Simulation summary

Within RPBE, Cl segregated at the Σ5 (210)[001] symmetric tilt grain boundary in fcc Ir (solute concentration at the boundary of 1 atom/0.83 nm²) (remark: the same calculation in r2SCAN missed its lab check) is found to have an E_seg at the most favorable segregation site, relative to a substitutional site in bulk Ir (negative if bound) of -1.85 eV.
Th segregant at the N-terminated Ir(111)/TiN(111) coincidence interface (substituting on the most compressed Ir site, one solute atom per 1.02 nm², matched at 16:13 surface cells, rotated by 13.9°, TiN strained by 0.8% and 0.8%) was studied in r²SCAN (remark: not checked against measurements; an idealized interface, with no sites tried inside the TiN; the solute relaxes over 1 Å off that site), where its segregation energy ΔE_seg from a bulk Ir substitutional site (negative if bound) equals -3.26 eV.